Simulation summary

NaBeP in P2_13, cubic by HSE06 => calculated direct gap Eg^dir 2.31 eV
CsMgH3 in Pm-3m, start: HSE06 by derived from G0W0 from HSE06 => band gap increase from HSE06 to G0W0 1.48 eV
CsPaO3 in Pm-3m, cubic by HSE06 => net spin moment 0.0 μB/atom
Hg2AsCl2 in C2/m, monoclinic by PBE => net spin moment 0.0 μB/atom
ZrReTc in Imma, orthorhombic by r2SCAN => elastic shear modulus 40 GPa, Young's modulus 114 GPa
ZnAs2O4 in P42/mbc by r2SCAN => net spin moment 0.0 μB/atom
CsCl-type TiFe by r2SCAN => B0 207 GPa
weberite-type La3TaO7 in Cmcm, orthorhombic by r2SCANh => net spin moment 0.0 μB/atom
WNi6Be in P4/mmm, tetragonal by r2SCAN => net spin moment 0.0 μB/atom
Fe2SiO4F in P-1, triclinic by a test of r2SCAN+U's magnetic order (no splitting calculated) => HSE06 mean altermagnetic band splitting 0.000 eV
Be2(SO4)F2 in I-42d, tetragonal by PBE => net spin moment 0.0 μB/atom
Ho2AlSi2 in Immm, orthorhombic by PBE => heat of formation -0.7 eV atom⁻¹